Calculated properties

PBEsol on HSE06 geometries run on 4H-SiC, F dopant on a C site adjacent to interstitial O, 4H polytype, charge 0, spin 1/2, on the quasi-cubic site of C, about Cs symmetry, nucleus: Si with 4 C at 1.88 to 1.89 Å, 2.91 Å from the atom with the most spin, mean of 2 alike (remark: probably depends on the cell's size; the isotropic part lacks core polarization) finished: isotropic ²⁹Si hyperfine coupling a = -14.7 MHz, axial ²⁹Si hyperfine coupling b (A∥ = a + 2b) = -0.19 MHz
ωB97M-V/SMD//B3LYP-D4 run on first intermediate in the aqueous oxidation of the Si-Si bond of SiH(SiH3)F-SiH3 (a cluster model of silicon) by HO2⁻, 3 further explicit waters, etchant at 1 mol/L, multistep oxidation; at this point: adduct finished: Si-Si Wiberg bond order (bond to the leaving group) = 0.96, intrinsic atomic orbital charge on the central Si = 0.74 e, intrinsic atomic orbital charge on the leaving Si = 0.35 e, Si-O Wiberg bond order (new bond) = 0.29
r2SCAN+rVV10//rev-vdW-DF2 run on cyclo[CH₂CH₂CH₂CH₂CH] surface species on copper (111) (remark: the same calculation in rev-vdW-DF2 missed its lab check) finished: formation energy (against CH4(g) and H2(g)) = 4.50 eV
ωB97M-V//PBE0-D3(BJ) run on gas-phase reaction BiH2(OH) → BiH + H2O (remark: not checked against measurements; spin-orbit coupling is treated only roughly) finished: reaction enthalpy at 298 K = -8.9 kJ/mol, Gibbs energy of reaction at 298 K and 1 bar = -44 kJ/mol, Gibbs energy of reaction at 500 K and 1 bar = -68 kJ/mol, Gibbs energy of reaction at 700 K and 1 bar = -91 kJ/mol